{"formula": "F-43m 3C-SiC with Be impurities filling 3.12% of the C sites (N_Be = 1.5×10²¹ cm⁻³)", "case": "without spin-orbit coupling, r2SCAN cell size and shape kept as before doping, periodically spaced neutral dopants, local point group -42m", "xc": "TASK on r²SCAN geometries", "remark": "not checked against measurements; another form is close in energy, and other methods may prefer it; the valence band edge is ill-defined", "calculated centre of gravity of the lowest majority-spin impurity band in the gap above the valence-band edge [eV]": 0.34, "calculated low-energy edge of the first majority-channel impurity band in the forbidden gap, referenced to the valence band edge [eV]": 0.14, "calculated E_top − E_VBM of the lowest majority-spin in-gap impurity band [eV]": 0.75, "occupied fraction of the lowest majority-spin defect band in the energy gap [%]": 100, "fraction on Be of the lowest majority-spin impurity band in the gap [%]": 25, "Be neighbor projection of the lowest majority-spin in-gap impurity band [%]": 28}
{"formula": "R3m InGaZnO4 with 11.1% of the In atoms replaced by Mn (1.4×10²¹ cm⁻³)", "case": "periodically doped crystal, Ga and Zn segregated by layer, neutral dopants, cell held at the pristine r2SCAN size and shape, no spin-orbit interaction", "xc": "TASK on r²SCAN geometries", "remark": "not checked against measurements", "calculated centre of gravity of the lowest majority-spin impurity band in the gap above the valence-band edge [eV]": 0.89, "calculated low-energy edge of the first majority-channel impurity band in the forbidden gap, referenced to the valence band edge [eV]": 0.84, "calculated E_top − E_VBM of the lowest majority-spin in-gap impurity band [eV]": 0.93, "occupied fraction of the lowest majority-spin defect band in the energy gap [%]": 100, "fraction on Mn of the lowest majority-spin impurity band in the gap [%]": 50, "Mn neighbor projection of the lowest majority-spin in-gap impurity band [%]": 39}
{"formula": "AlN:C (P6_3mc, N_C = 6.7×10²⁰ cm⁻³, substitutional on 1.39% of the Al sublattice)", "case": "neutral-dopant supercell, cell held at the pristine r2SCAN lattice, mirror-only site symmetry, spin-orbit coupling omitted", "xc": "TASK on r²SCAN geometries", "remark": "not checked against measurements; another form is close in energy, and other methods may prefer it", "calculated centre of gravity of the lowest majority-spin impurity band in the gap above the valence-band edge [eV]": 0.96, "calculated low-energy edge of the first majority-channel impurity band in the forbidden gap, referenced to the valence band edge [eV]": 0.95, "calculated E_top − E_VBM of the lowest majority-spin in-gap impurity band [eV]": 0.98, "occupied fraction of the lowest majority-spin defect band in the energy gap [%]": 100, "fraction on C of the lowest majority-spin impurity band in the gap [%]": 0.0, "C neighbor projection of the lowest majority-spin in-gap impurity band [%]": 69}
{"formula": "InAlP2 in the P-4m2 structure with 12.5% C occupancy of the In sublattice (1.4×10²¹ cm⁻³)", "case": "chemically ordered alloy, neutral supercell dopants, host r2SCAN lattice constants, m site symmetry, SOC neglected", "xc": "TASK on r²SCAN geometries", "remark": "not checked against measurements; another form is close in energy, and other methods may prefer it; the valence band edge is ill-defined", "calculated centre of gravity of the lowest majority-spin impurity band in the gap above the valence-band edge [eV]": 0.61, "calculated low-energy edge of the first majority-channel impurity band in the forbidden gap, referenced to the valence band edge [eV]": 0.45, "calculated E_top − E_VBM of the lowest majority-spin in-gap impurity band [eV]": 0.75, "occupied fraction of the lowest majority-spin defect band in the energy gap [%]": 100, "fraction on C of the lowest majority-spin impurity band in the gap [%]": 32, "C neighbor projection of the lowest majority-spin in-gap impurity band [%]": 34}
{"formula": "4H polytype of SiC (P6₃mc) with cadmium substituted for 6.25% of its silicon atoms (3.0×10²¹ dopants per cm³)", "case": "periodic supercell, dopant charge state q = 0, h site next to 4 C, undoped r2SCAN cell parameters, site point group 3m, SOC not included", "xc": "r²SCAN", "remark": "not checked against measurements; another form is close in energy, and other methods may prefer it; the valence band edge is ill-defined", "calculated centre of gravity of the lowest majority-spin impurity band in the gap above the valence-band edge [eV]": 0.24, "calculated low-energy edge of the first majority-channel impurity band in the forbidden gap, referenced to the valence band edge [eV]": -0.03, "calculated E_top − E_VBM of the lowest majority-spin in-gap impurity band [eV]": 0.89, "occupied fraction of the lowest majority-spin defect band in the energy gap [%]": 82, "fraction on Cd of the lowest majority-spin impurity band in the gap [%]": 20, "Cd neighbor projection of the lowest majority-spin in-gap impurity band [%]": 45}